{"formula": "bare Mo(110) versus amorphous Si3N4 with 4.3 NH2 and 4.3 NH per nm²", "case": "initial uptake of Mo(CO)6 after the inhibitor methanesulfonic acid (100 Pa; a layer with a one-molecule gap in each cell wherever it stays), precursor at 10 Pa", "xc": "transition-state theory on r2SCAN+rVV10 (no better than guessing on published processes)", "remark": "this method missed its lab check on sticking probabilities; first steps on ideal surfaces, not a film's selectivity; one patch of a glass that a learned potential made; the slab has a lower form; this approach missed its lab check on selectivity; uptake on Mo(110) may be too low; uptake on Si3N4 may be too high", "orders of magnitude by which uptake on Mo(110) is faster than on Si3N4 at 150 °C": 0.0, "orders of magnitude by which uptake on Mo(110) is faster than on Si3N4 at 250 °C": -0.6, "orders of magnitude by which uptake on Mo(110) is faster than on Si3N4 at 350 °C": -1.0}